Computed values

| Crystal | Space group | System | Theory | Remark | Result |
|---|---|---|---|---|---|
| rhodium metal | Fm-3m | niobium at a substitutional site | r2SCAN | - | relaxation volume in a 216-site supercell 3.6 Å³; shortest defect–Rh distance 2.69 Å; Bader charge of the Nb defect atom 1.52 e |
| amorphous SiO$_{2}$ surface with an OH density of 4.1 nm⁻² | - | Mo(CO)6 adsorbed on a full inhibitor layer of HCOOH (bound by HCOOH + OH* → CHO2* + H2O; 4.1 per nm²), less one molecule per cell,, 1.45 nm² cell, gas at 10 Pa | transition-state theory on HSE06-D3(BJ)//r2SCAN+rVV10 | not checked against measurements; one patch of a glass that a learned potential made; the slab has a lower form; with estimated vibrations | log10 θ$_{eq}$ of the intact molecule at 250 °C, neglecting reactions -5.8 |
| gaseous IrOF4 | - | name: tetrafluorooxoiridium | r2SCAN-D4//ωB97X-D3(BJ) | not checked against measurements | vertical ionization energy 11.33 eV; adiabatic IP 11.01 eV; vertical electron affinity 3.30 eV; adiabatic electron affinity (EA_a) 4.15 eV; VDE (anion) 4.41 eV |
| cubic aluminum arsenide | - | tungsten incorporated on the aluminum sublattice | HSE06 | - | zero-phonon transition energy for hole capture by the q = 0 defect 1.34 eV; relaxation energy E$_{rel}$ (hole capture, initial charge 0) 0.21 eV; avg. phonon energy (h⁺ capture at q = 0) 35 meV; Huang–Rhys factor S (lower bound, hole capture, q = 0) 6.1; classical barrier ΔE$_{b}$ for non-radiative hole capture in the 0 charge state 1.49 eV; emission peak energy for radiative hole capture in charge state 0 1.13 eV |